First-principles data

VMo2Al in P42/mmc by r2SCAN => unscreened plasma frequency 2.62 eV, rms Fermi velocity ⟨v_F²⟩^(1/2) 2.57 ×10⁵ m/s, ρ0 × λ 20.5 ×10⁻¹⁶ Ω m², lowest free-carrier plasma energy 2.36 eV, plasma frequency along the direction where it is highest 3.06 eV, electrical resistivity times electron mean free path (ρ·λ) for transport along the best axis 15.6 ×10⁻¹⁶ Ω m²
Y₂Cu₇ in R3̄m by r2SCAN => unscreened plasma frequency 3.85 eV, rms Fermi velocity ⟨v_F²⟩^(1/2) 3.76 ×10⁵ m/s, ρ0 × λ 13.7 ×10⁻¹⁶ Ω m², lowest free-carrier plasma energy 3.48 eV, plasma frequency along the direction where it is highest 4.51 eV, electrical resistivity times electron mean free path (ρ·λ) for transport along the best axis 11.2 ×10⁻¹⁶ Ω m²
YCuGa₃ in I4mm by r2SCAN => unscreened plasma frequency 4.75 eV, rms Fermi velocity ⟨v_F²⟩^(1/2) 7.76 ×10⁵ m/s, ρ0 × λ 18.7 ×10⁻¹⁶ Ω m², lowest free-carrier plasma energy 3.51 eV, plasma frequency along the direction where it is highest 5.27 eV, electrical resistivity times electron mean free path (ρ·λ) for transport along the best axis 16.5 ×10⁻¹⁶ Ω m²
SrPtAl in P213 by r2SCAN => unscreened plasma frequency 3.76 eV, rms Fermi velocity ⟨v_F²⟩^(1/2) 5.87 ×10⁵ m/s, ρ0 × λ 22.6 ×10⁻¹⁶ Ω m²
Zr₃Ir in I4̄2m by r2SCAN => unscreened plasma frequency 2.03 eV, rms Fermi velocity ⟨v_F²⟩^(1/2) 1.83 ×10⁵ m/s, ρ0 × λ 23.6 ×10⁻¹⁶ Ω m², lowest free-carrier plasma energy 1.93 eV, plasma frequency along the direction where it is highest 2.20 eV, electrical resistivity times electron mean free path (ρ·λ) for transport along the best axis 19.8 ×10⁻¹⁶ Ω m²
VPd₆Zn in P4/mmm by r2SCAN => unscreened plasma frequency 3.23 eV, rms Fermi velocity ⟨v_F²⟩^(1/2) 3.11 ×10⁵ m/s, ρ0 × λ 16.5 ×10⁻¹⁶ Ω m², lowest free-carrier plasma energy 2.16 eV, plasma frequency along the direction where it is highest 3.65 eV, electrical resistivity times electron mean free path (ρ·λ) for transport along the best axis 13.7 ×10⁻¹⁶ Ω m²
FeCo₆Ge₃ in P2₁/m by r2SCAN => unscreened plasma frequency 4.13 eV, rms Fermi velocity ⟨v_F²⟩^(1/2) 4.31 ×10⁵ m/s, ρ0 × λ 17.2 ×10⁻¹⁶ Ω m², lowest free-carrier plasma energy 3.85 eV, plasma frequency along the direction where it is highest 4.33 eV, electrical resistivity times electron mean free path (ρ·λ) for transport along the best axis 15.5 ×10⁻¹⁶ Ω m²
Sc₃C₂ in R3̄m by r2SCAN+rVV10 => unscreened plasma frequency 2.03 eV, rms Fermi velocity ⟨v_F²⟩^(1/2) 3.16 ×10⁵ m/s, ρ0 × λ 38.7 ×10⁻¹⁶ Ω m², lowest free-carrier plasma energy 0.28 eV, plasma frequency along the direction where it is highest 2.48 eV, electrical resistivity times electron mean free path (ρ·λ) for transport along the best axis 26.0 ×10⁻¹⁶ Ω m²
HfZrSi₂ in P2₁/m by r2SCAN => unscreened plasma frequency 2.89 eV, rms Fermi velocity ⟨v_F²⟩^(1/2) 5.22 ×10⁵ m/s, ρ0 × λ 31.9 ×10⁻¹⁶ Ω m², lowest free-carrier plasma energy 2.83 eV, plasma frequency along the direction where it is highest 2.95 eV, electrical resistivity times electron mean free path (ρ·λ) for transport along the best axis 29.5 ×10⁻¹⁶ Ω m²
Ti₃TaSn₂C₂ in P3m1 by r2SCAN => unscreened plasma frequency 4.50 eV, rms Fermi velocity ⟨v_F²⟩^(1/2) 5.01 ×10⁵ m/s, ρ0 × λ 13.6 ×10⁻¹⁶ Ω m², lowest free-carrier plasma energy 2.81 eV, plasma frequency along the direction where it is highest 5.14 eV, electrical resistivity times electron mean free path (ρ·λ) for transport along the best axis 10.5 ×10⁻¹⁶ Ω m²
CaLa₂YBi₄ in P2/m by r2SCAN+rVV10 => unscreened plasma frequency 2.54 eV, rms Fermi velocity ⟨v_F²⟩^(1/2) 4.28 ×10⁵ m/s, ρ0 × λ 35.3 ×10⁻¹⁶ Ω m², lowest free-carrier plasma energy 2.39 eV, plasma frequency along the direction where it is highest 2.65 eV, electrical resistivity times electron mean free path (ρ·λ) for transport along the best axis 32.3 ×10⁻¹⁶ Ω m²
SrYNi10 in Pmmm by r2SCAN => unscreened plasma frequency 3.89 eV, rms Fermi velocity ⟨v_F²⟩^(1/2) 3.22 ×10⁵ m/s, ρ0 × λ 12.6 ×10⁻¹⁶ Ω m², lowest free-carrier plasma energy 3.61 eV, plasma frequency along the direction where it is highest 4.25 eV, electrical resistivity times electron mean free path (ρ·λ) for transport along the best axis 10.1 ×10⁻¹⁶ Ω m²
SrCu9Sn4 in I4/mcm by r2SCAN => unscreened plasma frequency 3.05 eV, rms Fermi velocity ⟨v_F²⟩^(1/2) 5.71 ×10⁵ m/s, ρ0 × λ 31.9 ×10⁻¹⁶ Ω m², lowest free-carrier plasma energy 2.71 eV, plasma frequency along the direction where it is highest 3.21 eV, electrical resistivity times electron mean free path (ρ·λ) for transport along the best axis 28.8 ×10⁻¹⁶ Ω m²
HfZrIn₂ in Cmmm by r2SCAN => unscreened plasma frequency 4.94 eV, rms Fermi velocity ⟨v_F²⟩^(1/2) 6.07 ×10⁵ m/s, ρ0 × λ 12.8 ×10⁻¹⁶ Ω m², lowest free-carrier plasma energy 4.15 eV, plasma frequency along the direction where it is highest 5.33 eV, electrical resistivity times electron mean free path (ρ·λ) for transport along the best axis 11.3 ×10⁻¹⁶ Ω m²
Pd₂CuIn in P4/mmm by r2SCAN => unscreened plasma frequency 4.92 eV, rms Fermi velocity ⟨v_F²⟩^(1/2) 7.88 ×10⁵ m/s, ρ0 × λ 18.1 ×10⁻¹⁶ Ω m², lowest free-carrier plasma energy 4.30 eV, plasma frequency along the direction where it is highest 5.96 eV, electrical resistivity times electron mean free path (ρ·λ) for transport along the best axis 13.1 ×10⁻¹⁶ Ω m²
Y₂CoIr₄Si₃ in P4̄m2 by r2SCAN => unscreened plasma frequency 3.07 eV, rms Fermi velocity ⟨v_F²⟩^(1/2) 3.62 ×10⁵ m/s, ρ0 × λ 20.6 ×10⁻¹⁶ Ω m², lowest free-carrier plasma energy 2.15 eV, plasma frequency along the direction where it is highest 3.44 eV, electrical resistivity times electron mean free path (ρ·λ) for transport along the best axis 16.8 ×10⁻¹⁶ Ω m²
Sc₂Cu₃Ga₄ in Cmce by r2SCAN => unscreened plasma frequency 3.80 eV, rms Fermi velocity ⟨v_F²⟩^(1/2) 4.03 ×10⁵ m/s, ρ0 × λ 15.0 ×10⁻¹⁶ Ω m², lowest free-carrier plasma energy 3.37 eV, plasma frequency along the direction where it is highest 4.27 eV, electrical resistivity times electron mean free path (ρ·λ) for transport along the best axis 12.2 ×10⁻¹⁶ Ω m²
Y₄ScSe₅ in I4/m by r2SCAN => unscreened plasma frequency 5.56 eV, rms Fermi velocity ⟨v_F²⟩^(1/2) 7.16 ×10⁵ m/s, ρ0 × λ 12.0 ×10⁻¹⁶ Ω m², lowest free-carrier plasma energy 5.42 eV, plasma frequency along the direction where it is highest 5.82 eV, electrical resistivity times electron mean free path (ρ·λ) for transport along the best axis 11.1 ×10⁻¹⁶ Ω m²
Y₂Mg₃Al₂ in Cmmm by r2SCAN => unscreened plasma frequency 3.42 eV, rms Fermi velocity ⟨v_F²⟩^(1/2) 4.61 ×10⁵ m/s, ρ0 × λ 21.6 ×10⁻¹⁶ Ω m², lowest free-carrier plasma energy 2.55 eV, plasma frequency along the direction where it is highest 4.15 eV, electrical resistivity times electron mean free path (ρ·λ) for transport along the best axis 14.9 ×10⁻¹⁶ Ω m²
Ba₄GaAs₄ in P4₂/nmc by r2SCAN+rVV10 => unscreened plasma frequency 1.80 eV, rms Fermi velocity ⟨v_F²⟩^(1/2) 2.33 ×10⁵ m/s, ρ0 × λ 36.7 ×10⁻¹⁶ Ω m²
Hf₃C₂N in P3̄m1 by r2SCAN => unscreened plasma frequency 5.49 eV, rms Fermi velocity ⟨v_F²⟩^(1/2) 9.86 ×10⁵ m/s, ρ0 × λ 16.2 ×10⁻¹⁶ Ω m², lowest free-carrier plasma energy 4.27 eV, plasma frequency along the direction where it is highest 6.00 eV, electrical resistivity times electron mean free path (ρ·λ) for transport along the best axis 13.5 ×10⁻¹⁶ Ω m²
Y₃Rh₈Cu in R3m by r2SCAN => unscreened plasma frequency 4.03 eV, rms Fermi velocity ⟨v_F²⟩^(1/2) 4.09 ×10⁵ m/s, ρ0 × λ 13.0 ×10⁻¹⁶ Ω m², lowest free-carrier plasma energy 3.69 eV, plasma frequency along the direction where it is highest 4.20 eV, electrical resistivity times electron mean free path (ρ·λ) for transport along the best axis 12.2 ×10⁻¹⁶ Ω m²
BaAu₂Zn₄ in Pnma by r2SCAN => unscreened plasma frequency 3.71 eV, rms Fermi velocity ⟨v_F²⟩^(1/2) 5.48 ×10⁵ m/s, ρ0 × λ 21.3 ×10⁻¹⁶ Ω m², lowest free-carrier plasma energy 2.70 eV, plasma frequency along the direction where it is highest 4.91 eV, electrical resistivity times electron mean free path (ρ·λ) for transport along the best axis 12.5 ×10⁻¹⁶ Ω m²
Pd₅CuAg₄ in P4/mmm by r2SCAN => unscreened plasma frequency 6.70 eV, rms Fermi velocity ⟨v_F²⟩^(1/2) 8.23 ×10⁵ m/s, ρ0 × λ 9.77 ×10⁻¹⁶ Ω m², lowest free-carrier plasma energy 6.01 eV, plasma frequency along the direction where it is highest 7.02 eV, electrical resistivity times electron mean free path (ρ·λ) for transport along the best axis 8.39 ×10⁻¹⁶ Ω m²